First-principles data

monoclinic ZrO2 (P21/c), C on O's site next to Ga on Zr's site, charge +1, at a 3-fold site of O, C1 symmetry, local vibrational mode: the 2nd highest of 2, an asymmetric O-C-O stretch by DFT (r2SCAN) (remark: its lab check passed, but had no case like this; the structure may be metastable in r2SCAN) => harmonic wavenumber ν̃ 882 cm⁻¹, harmonic LVM frequency (defect carbon as ¹³C instead of ¹²C) 864 cm⁻¹, harmonic vibrational frequency with ¹⁸O substituted for ¹⁶O at an O site 1.43 Å from the defect C atom 868 cm⁻¹
rutile TiO2, Pt_Ti center, charge -1, spin 1/2, about D2h symmetry, nucleus: Ti with 6 O at 1.88 to 1.99 Å, 3.58 Å from the atom with the most spin, mean of 4 alike by r²SCAN on HSE06 geometries => site spin magnetisation (Voronoi-cell integration) 0.090 electrons
Cu-on-Al substitutional defect at a CsCl-type RuAl Σ5 (210)[001] symmetric tilt CSL boundary, 2.51 solute atoms per nm² by DFT (r2SCAN) => minimum Cu-Al distance 2.37 Å, minimum Cu-Ru distance 2.57 Å, minimum Cu-Cu distance 2.98 Å, Q_Bader of solute Cu -0.25 e, Δδ_n (normal expansion, relative to clean GB) -0.04 Å
vitreous Sc2O3, one Ar atom, at one cell's bottleneck, centred 1.19 Å from the nearest atom of the undisturbed glass, closest contact Ar to Sc 2.52 Å by r²SCAN on r²SCAN+rVV10 geometries (remark: not checked against measurements; a learned potential made the glass; bonds of the glass change; what the saddle joins is unconfirmed; a lower path may be missing; the top is approximate, as no saddle converged) => overall permeation barrier along the optimal minimum-energy path (MEP) through the glass, referenced to the isolated gas species 5.37 eV, diffusion barrier (highest point on the lowest-barrier path through the glass, relative to the lowest-energy site) 3.54 eV
MoF6* → MoF5* + F* on Mo(321) already carrying 16.2 × 10¹⁴ B adatoms/cm², 1.11 nm² cell by r²SCAN+rVV10//rev-vdW-DF2 (remark: the same calculation in rev-vdW-DF2 missed its lab check on clean surfaces' barriers; the surface itself rearranges; the search may have missed a lower arrangement of the layer; DFT didn't follow the whole path) => energy barrier for the surface reaction from the adsorbed initial state 1.07 eV, energy of the activated complex relative to the reactant in the gas phase -1.50 eV
indium gallium oxide (amorphous, 2 In per 1 Ga), In atom (bonded to 6 O at 2.06 to 2.36 Å), defect-free, quenched sample 3 by DFT (r2SCAN) (remark: such values missed their lab check, which had only other elements; a learned potential made the glass) => ¹¹⁵In NQCC (C_Q) 306 MHz, η (EFG) 0.58
Ti_i in amorphous HfSiO4, charge +3, Fermi level at mid-gap, mean over cells' lowest sites by PBEsol on r²SCAN geometries (remark: not checked against measurements; a learned potential made the glass) => insertion energy relative to bulk Ti -1.32 eV, dissolution energy with respect to a free Ti atom -7.14 eV
ruthenium at a Σ7 (321)[-111] symmetrical tilt grain boundary in face-centered cubic rhodium, substituting for Rh, 1.23 solute atoms per nm² by r²SCAN + Landauer transport (remark: this method missed its lab check on pure metals' clean boundaries; may not be converged) => segregation-induced change in GB specific resistance 0.014 fΩ m², resistance-area product 0.517 fΩ m², average probability of electron reflection 54.4 %, Landauer conductance per unit area 1.053 ×10¹⁵ S/m²
Si, nearest-neighbor Pt_Si–Ga_Si pair, in its lowest form at each charge by hybrid DFT (HSE06) => formation enthalpy change ΔH_f of the defect (q = +1, E_F = E_VBM) at -1.5% hydrostatic volumetric strain 20 meV, formation enthalpy change ΔH_f of the defect (q = +1, E_F = E_VBM) at +1.5% hydrostatic volumetric strain -20 meV, E_f(ε) − E_f(0) for charge state q = +1 with E_F at the VBM, biaxial strain ε = -2% in the (001) plane, most favorable orientation 100 meV, E_f(ε) − E_f(0) for charge state q = +1 with E_F at the VBM, biaxial strain ε = +2% in the (001) plane, most favorable orientation 110 meV, strain-induced shift in formation energy for the lowest-energy defect orientation, uniaxial stress along [110], -1% strain, q = +1, E_F = E_VBM 73 meV, strain-induced shift in formation energy for the lowest-energy defect orientation, uniaxial stress along [110], +1% strain, q = +1, E_F = E_VBM 24 meV
non-crystalline In–Ga–Zn oxide with [In]:[Ga]:[Zn] = 10:1:1, O atom (bonded to 3 In and 1 Zn; 2.80 Å from the defect) at an O vacancy holding two H (charge +2; as one H on metal and a hydroxyl; the missing O was bonded to 3 In and 1 Ga; nearest metals Ga at 1.8 Å, In at 2.2 Å, In at 2.5 Å, In at 2.8 Å and In at 3.6 Å) by HSE06 on r²SCAN geometries (remark: such values missed their lab check; a learned potential made the glass; includes a lasting rearrangement of the glass) => ¹⁷O QCC (C_Q) 3.87 MHz
polar orthorhombic (Pca21) ZrO2 with La on 6.25% of the cation sites and compensating vacancies on 1.56% of the O sites, (111) film at -1% biaxial strain, one quasi-random Zr30La2O63 cell, uniform polarization reversal with the polar and spacer layers swapping roles by DFT (PBEsol) (remark: not checked against measurements) => polarisation switching barrier 35.6 meV per formula unit, energy difference between the reversed and initial states at fixed dopant positions 27.6 meV per formula unit, P_s along c (ΔP/2) 47.3 μC/cm²
interstitial H near the interface of SiO2 on relaxed Si0.75Ge0.25(001), 0.2 Å into the Si0.75Ge0.25 from interface 1, bonded to 2 Si at charge +1, bonded to 1 Si at charge -1 by hybrid DFT (HSE06) (remark: one site in one model; its depth differs with its charge) => spin-only total magnetic moment of the supercell, charge state -1 0.00 Bohr magnetons, nearest-neighbour distance of the H atom (H–Si), q = -1 1.816 Å, IAO charge on the hydrogen atom (q = -1) -0.28 e
interstitial F in amorphous In-Zn-O with an In/Zn atomic ratio of 1/5, mean over sites by DD-PBE0 (remark: a learned potential made the glass; not checked against measurements; a lower hop is often missed; one hop doesn't show how mobile it is) => lowest single-hop migration barrier of F, charge -1 0.98 eV
the reaction SiCl4* → SiCl3* + Cl* on Ni-terminated δ-Ni2Si(100) (axes b < a < c) precovered with 2.9 PF3 per nm², 1.05 nm² cell by harmonic transition-state theory on RPBE//rev-vdW-DF2 (remark: the layer rearranges into a higher form than its reference, and a lower one may exist; the saddle is mainly another motion than the bond's breaking; the reactant is unbound in this method, so this means little) => decadic logarithm of the forward rate coefficient in s⁻¹ at 200 °C 3.0, decadic logarithm of the forward rate coefficient in s⁻¹ at 300 °C 4.6, decadic logarithm of the forward rate coefficient in s⁻¹ at 400 °C 5.7
Lu-doped antipolar orthorhombic Pbca Hf0.5Zr0.5O2 with 6.25% Lu on the cation sites and 1.56% charge-compensating O vacancies on the O sites, clamped to the polar phase's (111) plane at -2% biaxial strain, in its own lowest orientation, one quasi-random Hf15Zr15Lu2O63 cell by r²SCAN+rVV10 => effective coordination number of oxygen 3.4, mean bond length around O 2.127 Å
wurtzite GaN (P63mc), P on N's site next to interstitial N, charge +1, C1 symmetry by RPBE at r²SCAN's lattice => interatomic distance d_P–N from the defect P, averaged over 2 adjacent N atoms 1.770 Å, interatomic distance d_N–Ga from the defect N, averaged over 3 adjacent Ga atoms 1.918 Å